Simulation summary

1. CuSb2S4 (space group Fd-3m): r2SCAN states at the Fermi level per eV per atom of its element (Cu 3d) 0.21, states at the Fermi level per eV per atom of its element (Sb 5s) 0.20, states at the Fermi level per eV per atom of its element (Sb 5p) 0.029, states at the Fermi level per eV per atom of its element (S 3p) 0.36